1. In8Al2P6SbAs3 [Pm]: LDA ΔH_mix relative to In4AlP3As2 (R3m) and In4AlP3Sb2 (R3m) -0.251 meV atom⁻¹